{"compound": "amorphous GeSe", "method": "r2SCAN on r2SCAN+rVV10 cells", "remark": "a learned potential made the glass", "static dielectric constant": 15.19, "electronic dielectric constant": 8.98}
{"compound": "glassy HfO2", "method": "r2SCAN on r2SCAN+rVV10 cells", "remark": "a learned potential made the glass", "static dielectric constant": 19.00, "electronic dielectric constant": 4.43}
{"compound": "glassy Sc2O3", "method": "r2SCAN on r2SCAN+rVV10 cells", "remark": "a learned potential made the glass", "static dielectric constant": 20.17, "electronic dielectric constant": 4.29}
{"compound": "glassy InGaZnO4", "method": "r2SCAN on r2SCAN+rVV10 cells", "remark": "a learned potential made the glass", "static dielectric constant": 12.60, "electronic dielectric constant": 3.97}